Calculated properties

AuV₂ in Fmmm, No. 69
functional: HSE06
V/N: 14 Å³ per atom

Nb₆PbSn in Pm3̄, No. 200
functional: PBEsol
V/N: 18 Å³ per atom

Sc3CuZn3Si2 in P-62m
functional: r2SCAN
V/N: 16 Å³ per atom

MgAl2Se4 in I-42m
functional: TM
V/N: 25 Å³ per atom

Cl₂Li₄O in I4/mmm, No. 139
functional: PBEsol+D3
V/N: 13 Å³ per atom

Al₈Ga₄PdPtY₂ in I4/mmm, No. 139
functional: r2SCAN
V/N: 18 Å³ per atom

Ge₃Pb₅Sc₄ in Cm, No. 8
functional: optPBE-vdW
V/N: 24 Å³ per atom

Ir₄La₄PdZn₃ in P2/m, No. 10
functional: r2SCAN
V/N: 19 Å³ per atom

Na3TaS4 in I-42m
functional: SevenNet-0 (machine-learned potential)
V/N: 29 Å³ per atom

Br₂Cl₄Tl₂Zr in C2/m, No. 12
functional: PBEsol
V/N: 29 Å³ per atom

InLaSe₂TeZn in Pm, No. 6
functional: HSE06
V/N: 33 Å³ per atom

Mg3PtAl3Ge2 in P-62m
functional: PET-OMAD-S (machine-learned potential)
V/N: 17 Å³ per atom

LaSe₂ in P2₁/c, No. 14
functional: PBEsol
V/N: 25 Å³ per atom

TiW₂ in I4/mmm, No. 139
functional: r2SCAN
V/N: 16 Å³ per atom

Cd2Hg2SiGeSe8 in C2
functional: MACE-MPA-0 (machine-learned potential)
V/N: 28 Å³ per atom

GaO₄V in Cmcm, No. 63
functional: r²SCAN+rVV10
V/N: 11 Å³ per atom

Ir₅Sc₄Y in P4/mmm, No. 123
functional: SevenNet-l3i5 (machine-learned potential)
V/N: 18 Å³ per atom

CoRh₂SSe₃ in R3̄m, No. 166
functional: PBEsol
V/N: 17 Å³ per atom

K2BF6 in Cm
functional: r²SCAN+rVV10
V/N: 14 Å³ per atom

BaGa₂Ni₂ in I4/mmm, No. 139
functional: PBEsol
V/N: 18 Å³ per atom

SnGeBi4Te8 in P2/m
functional: r²SCAN+rVV10
V/N: 33 Å³ per atom

CoNiTe₄ in C2/m, No. 12
functional: SevenNet-l3i5 (machine-learned potential)
V/N: 23 Å³ per atom

Bi₂Ca₂CsK in P4mm, No. 99
functional: PET-OMat-S (machine-learned potential)
V/N: 44 Å³ per atom

GaInSeTi₆ in F4̄3m, No. 216
functional: PBEsol
V/N: 18 Å³ per atom